unsupported 3-cation-layer (111) slab cleaved from ferroelectric o-Hf$_{0.5}$Zr$_{0.5}$O$_{2}$ (Pca21), polar axis: c, ordering: alternate Hf and Zr planes, cell area: 45 Å², adsorbed per face: 4 H$_{2}$O/cell, positive-to-negative face transfer: 1 H⁺/cell / one-shot HSE06 on r2SCAN+rVV10 orbitals and geometries (remark: this method missed its lab check; some molecules are loosely bound and turn easily; sensitive to the arrangement of H; the k-mesh can miss a band edge) / ionisation energy (from the bulk band edge, polarization's positive face) 6.98 eV / ionisation energy (from the bulk band edge, polarization's negative face) 6.13 eV
unsupported 3-cation-layer (001) slab cleaved from ferroelectric o-ZrO$_{2}$ (Pca21), polarization along c, 1 F⁻ adsorbed on the positive surface and 1 O replaced by F on the negative surface per 27 Å² cell / r2SCAN+rVV10 (remark: the same calculation in HSE06 missed its lab check; the k-mesh can miss a band edge) / ionisation energy (from the bulk band edge, polarization's positive face) 6.74 eV / ionisation energy (from the bulk band edge, polarization's negative face) 8.11 eV
freestanding polar orthorhombic (Pmn2_1) HfO$_{2}$ (100) slab with 12 cation layers, orientation given in the axes of a 3.4 × 5.1 × 3.8 Å cell, both faces clean / one-shot HSE06 on r2SCAN+rVV10 orbitals and geometries (remark: this method missed its lab check; the k-mesh can miss a band edge) / ionisation energy (from the bulk band edge, mean of both faces) 6.49 eV